Simulation summary

NZr [Fm-3m], beryllium dopant on a nitrogen site (BeN)
functional: RPBE on r2SCAN geometries
remark: not checked against measurements
Be impurity formation energy, referenced to bulk Be and N2: 4.07 eV

aqueous one-electron couple [WOF3(OH)(H2O)]⁻ + e⁻ ⇌ [WF3(OH)3]²⁻
functional: LC-ωPBE-D3(BJ)/SMD//B3LYP-D4 with no outer waters and a literature proton hydration energy
remark: the same calculation in ωB97M-V/SMD missed its lab check; the method's mean absolute error on like measurements is 0.44 V
E°_red (vs. SHE): -1.48 V

adsorbed HCl on Al-terminated Ni2Al3(10-11)
functional: r2SCAN+rVV10//rev-vdW-DF2
remark: the same calculation in rev-vdW-DF2 missed its lab check on binding energies; some starts fell apart, so it may be short-lived
adsorption Gibbs free energy ΔG_ads(T, p) at T = 200 °C and p = 10 Pa, harmonic approximation: 0.65 eV
adsorption Gibbs free energy ΔG_ads(T, p) at T = 300 °C and p = 10 Pa, harmonic approximation: 0.84 eV
adsorption Gibbs free energy ΔG_ads(T, p) at T = 400 °C and p = 10 Pa, harmonic approximation: 1.03 eV

CH3NCH on Al/Cu-terminated θ-CuAl2(101)
functional: RPBE//rev-vdW-DF2
remark: the same calculation in rev-vdW-DF2 missed its lab check
ΔE_form with CH4, NH3 and H2 gases as the energy reference: 3.03 eV

near-interface Ge dangling bond (back bonds: 2 Ge, 1 O) in Al2O3 on Ge(001), 0.3 Å into the Ge from interface 2, the lower (001) face of Ge against Al2O3, total charge 0, reaction: Ge-H → H in one of that atom's back bonds
functional: r²SCAN
remark: one path at one site in one model; the products have a lower arrangement; only H's modes are counted; not checked against measurements
vibrational zero-point term in the forward activation barrier for ¹H: -0.065 eV
ΔZPE of the forward barrier for D: -0.046 eV
ZPE correction to the reverse activation energy (H): -0.019 eV
ZPVE correction to the reverse reaction barrier with D: -0.013 eV
ΔZPE of reaction for H: -0.046 eV
zero-point energy correction to the reaction energy, with deuterium: -0.032 eV

the reaction EtCpH* → (EtCp)* + H* on Ir(100), EtCpH: 1-ethylcyclopentadiene
functional: harmonic transition-state theory on rev-vdW-DF2
remark: this method missed its lab check on barriers
decadic logarithm of the forward rate coefficient in s⁻¹ at 200 °C: 11.1
decadic logarithm of the forward rate coefficient in s⁻¹ at 300 °C: 11.5
decadic logarithm of the forward rate coefficient in s⁻¹ at 400 °C: 11.8
log10 of the reverse rate constant in s⁻¹ at 300 °C, per site at unit coverages: 3.5
log10 of the reaction probability per incident gas molecule at 300 °C: 0.0

fcc-Ir(111)/melt-quenched-Ti3SiN4/fcc-Ir(111) stack with a barrier of about 10 Å, the lowest in energy of 3 small samples, listed from the bottom up, close-packed rows parallel, the two leads aligned
functional: r²SCAN
remark: a learned potential made the glass; the film has at least partly crystallized
mean Bader charge of the interlayer's Ti atoms: 1.90 e
mean Bader charge of the interlayer's N atoms: -1.80 e
mean Bader charge of the interlayer's Si atoms: 2.76 e

clean (111) surface of Al, reaction C5H5* + H* → CpH (ligand's removal by adsorbed hydrogen; following CpH → C5H5* + H*), 1.10 nm² cell
functional: transition-state theory on RPBE//r2SCAN+rVV10
remark: not checked against measurements
log10 of the rate coefficient for crossing the barrier, in s⁻¹, at 100 °C: 4.1
log10 of the rate coefficient for crossing the barrier, in s⁻¹, at 200 °C: 5.9
log10 of the rate coefficient for crossing the barrier, in s⁻¹, at 300 °C: 7.0
log10 of the rate coefficient for crossing the barrier, in s⁻¹, at 400 °C: 7.8

a-InGaZnO (In:Ga:Zn = 3:1:2), O atom (neighbours Zn at 1.93 Å (which has 4 O), Zn at 2.11 Å (4 O), In at 2.18 Å (5 O), In at 2.33 Å (5 O); 2.49 Å from the defect) at an O vacancy (charge +2; the missing O was bonded to 1 In and 3 Zn; nearest metals Zn at 2.2 Å, In at 2.3 Å, Zn at 2.5 Å, Zn at 2.5 Å and Zn at 3.4 Å), 1 eV broadening, energy scale calibrated to ZnO's measured peak
functional: LAK with a full core hole on r2SCAN geometries
remark: such values missed their lab check; a learned potential made the glass
onset energy of the oxygen K-edge NEXAFS spectrum at the 0.25 Mb level: 531.12 eV
O K-edge absorption centroid position in the 528–548 eV window: 538.25 eV
X-ray absorption peak energy E_p (O K edge, 1st of 5 peaks): 532.3 eV
photon energy of O K-edge absorption peak 2 of 5: 533.7 eV
O K-edge XAS peak energy E_peak (3rd of 5): 535.4 eV
photon energy of the 4th of 5 absorption maxima at the oxygen K edge: 539.4 eV

zircon-type HfO4Si, titanium dopant on a hafnium site paired with a phosphorus dopant on a silicon site (TiHf–PSi), charge 0, spin 1/2, about C2v symmetry, nucleus: O with 1 Si at 1.63 Å, 1 Ti at 2.10 Å and 1 Hf at 2.25 Å, 2.1 Å from the atom with the most spin, mean of 2 alike
functional: r2SCAN on HSE06 geometries
remark: in a test radical the isotropic part was over 25% off the all-electron value
Fermi contact hyperfine coupling a_iso of ¹⁷O: 6.25 MHz
¹⁷O dipolar hyperfine coupling T (A∥ = a_iso + 2T): -0.12 MHz

hydroxylated m-HfO2(-111) termination (per nm²: 2.3 terminal OH, 2.3 μ-OH, 2.3 H2O), surface O atom (bonded to 2 H and Hf; donating an H bond to F; 0.2 Å below the adsorbate-free surface's top heavy atom) beside reacted hexafluorobutadiene (split into F (on Hf) and C4F5 (on O)), coverage 0.76 per nm²
functional: r2SCAN+rVV10
remark: other products may be lower
shortest O–H bond length: 0.97 Å
max. O-H bond distance: 0.98 Å
oxygen–hafnium bond length: 2.32 Å
H···F distance of the donated hydrogen bond: 1.84 Å

F-exchanged Ge(111):H (one H per top Ge atom) with 7.2 H per nm² converted to F, reaction H(surface) + HF(g) → F(surface) + H2(g), 1.25 nm² cell
functional: rev-vdW-DF2//r2SCAN+rVV10
remark: r2SCAN+rVV10 missed its lab check on metals
average ΔE of reaction over the coverage range from zero to the present coverage: -0.28 eV
mean ΔE_rxn from 4.8 nm⁻² up to this coverage: -0.15 eV